DFT results

[r2SCAN+U] BaMnFeF7 in P21/c: 2p orbital population per F atom (occupied states) = 5.7, occupied F 2p band center relative to the valence band maximum = -4.32 eV
[r2SCAN+rVV10] MoTe3SeBr in P-1: 4p orbital population per Se atom (occupied states) = 4.3, occupied Se 4p band center relative to the valence band maximum = -2.97 eV, 4p orbital population per Br atom (occupied states) = 5.5, occupied Br 4p band center relative to the valence band maximum = -2.25 eV
[r²SCAN] Hf2TiAlN in P4/mmm: 2p orbital population per N atom (occupied states) = 4.1, DOS-weighted average of E − E_F over occupied N 2p states = -5.66 eV
[r²SCAN] YScPtAu in F-43m: 5d orbital population per Au atom (occupied states) = 9.6, DOS-weighted average of E − E_F over occupied Au 5d states = -5.30 eV
[r²SCAN] Hf4GeN2 in Cmcm: 2p orbital population per N atom (occupied states) = 4.1, DOS-weighted average of E − E_F over occupied N 2p states = -5.57 eV
[r²SCAN] Sc3MgZr4 in P-1: 3d orbital population per Sc atom (occupied states) = 1.8, DOS-weighted average of E − E_F over occupied Sc 3d states = -0.99 eV, 4d orbital population per Zr atom (occupied states) = 3.2, DOS-weighted average of E − E_F over occupied Zr 4d states = -1.30 eV
[r²SCAN] orthorhombic langbeinite-type K2Ca2(SO4)3: 3p orbital population per K atom (occupied states) = 6.0, occupied K 3p band center relative to the valence band maximum = -10.94 eV, 3p orbital population per S atom (occupied states) = 1.2, occupied S 3p band center relative to the valence band maximum = -5.80 eV, 2p orbital population per O atom (occupied states) = 5.0, occupied O 2p band center relative to the valence band maximum = -2.47 eV
[r²SCAN] Pd7Ge2Sb in I4/mmm: 5s orbital population per Sb atom (occupied states) = 1.6, DOS-weighted average of E − E_F over occupied Sb 5s states = -10.05 eV, 5p orbital population per Sb atom (occupied states) = 3.2, DOS-weighted average of E − E_F over occupied Sb 5p states = -4.50 eV